DFT results

Task: estimate the r²SCAN+rVV10 result for a C atom (bonded to 2 F, and to O and Hf of the surface) of intact adsorbed CF2 on hydroxylated monoclinic HfO2(-111), with 2.3 terminal OH and 2.3 bridging OH per nm² (coverage 0.76 per nm²) (remark: at best metastable, as a reacted form is lower; a bond of the surface opens).
Answer: minimum bond distance r_min(C–F) 1.36 Å, maximum bond distance r_max(C–F) 1.43 Å, adsorbate–substrate bond distance d(C–O) 1.39 Å, adsorbate–substrate bond distance d(C–Hf) 2.35 Å and height relative to the topmost heavy atom of the surface before adsorption -0.1 Å